Computed values

Q: What does PET-MAD-S 1.6 (machine-learned potential) give for the (110) surface of CsYHgSe3 [Cmcm] (4.1 Å film)?
A: The surface energy is 0.45 J/m².

Task: estimate the DFT (PBE) result for a (010)-oriented surface of monoclinic NbO4Y (16.4 Å thick layer) (remark: doubtful: it includes the strain energy of another functional's geometry).
Answer: surface energy 1.17 J/m²

Q: What does DFT-LDA give for the (11-20) surface of GaAlN2 [R-3m] (5.9 Å film) (remark: doubtful: it includes the strain energy of another functional's geometry)?
A: The surface energy is 2.51 J/m².

Task: estimate the DFT (PBEsol) result for a (100)-oriented surface of C54-Si2Ti (5.9 Å thick layer).
Answer: surface energy 2.37 J/m²

Task: estimate the DFT (PBEsol) result for the (010) surface of ZnSnAsP [Cc] (4.1 Å film).
Answer: surface energy 0.60 J/m²

Task: estimate the PET-MAD-S 1.6 (machine-learned potential) result for the (110) surface of zinc-blende GaAs [F-43m] (10.2 Å film).
Answer: surface energy 0.67 J/m²
In the lab, it shows a surface energy of 0.87 J/m² ((110) face, fracture energy, fracture experiments).

Q: What does SevenNet-0 (machine-learned potential) give for a (101)-oriented surface of BNi2 [No. 140] (4.9 Å thick layer)?
A: The surface energy is 2.02 J/m².

Q: What does PET-OMat-S (machine-learned potential) give for a (11-20)-oriented surface of ordered Hg0.8Zn0.2Se [No. 160] (6.4 Å thick layer)?
A: The surface energy is 0.16 J/m².